Simulation summary

Formula; Space group; Case; Functional; Remark; Energy of formation [eV]
YSc4AlN6; Pmm2; neutral Vac_N defect (site 2 of 6), 48-atom cell, from the pure elements; HSE06 hybrid DFT; doubtful: it includes the strain energy of another functional's geometry; 2.9
Ge7S2Se2Te3; Cm; neutral Se vacancy (site 2 of 2), 56-atom cell, from the pure elements; HSE06 hybrid DFT; doubtful: it includes the strain energy of another functional's geometry; 2.7
BaSc2Pt2; I4/mmm; neutral Vac_Sc defect, 25-atom cell, from the pure elements; DFT (PBEsol); -; 1.8
Mg2Cd4HgSe7; R3m; neutral Hg_Mg defect (site 2 of 2), 42-atom cell, from the pure elements; r2SCAN meta-GGA; -; 2.4
In5N2PAs2; Imm2; neutral Vac_N defect, 30-atom cell, from the pure elements; HSE06 hybrid DFT; doubtful: it includes the strain energy of another functional's geometry; 0.9
YScN2; C2/m; neutral Vac_Y defect (site 1 of 2), 32-atom cell, from the pure elements; r²SCAN+D3(BJ)-ATM; doubtful: it includes the strain energy of another functional's geometry; 9.7
Ti4TaRu3Cu2; Cm; neutral Ru_Ti defect (site 3 of 4), 30-atom cell, from the pure elements; r²SCAN+SOC; doubtful: it includes the strain energy of another functional's geometry; 1.3
Ba2CuN2; I4/mmm; neutral Cu vacancy, 25-atom cell, from the pure elements; HSE06 hybrid DFT; doubtful: it includes the strain energy of another functional's geometry; 3.2
chalcopyrite CuTlS2; I-42d; neutral S vacancy, 32-atom cell, from the pure elements; r2SCAN meta-GGA; -; 0.9
Hf3C2Sb; P63/mmc; neutral Vac_Hf defect (3-fold site), 48-atom cell, from the pure elements; MACE-MPA-0 (machine-learned potential); -; 3.7
Cu3PSe4; P-43m; neutral Se-on-P antisite, 32-atom cell, from the pure elements; OFR2; doubtful: it includes the strain energy of another functional's geometry; 0.6
Ta2WMo2Si3; C2/c; neutral W_Ta defect, 32-atom cell, from the pure elements; optB88-vdW; doubtful: it includes the strain energy of another functional's geometry; 0.6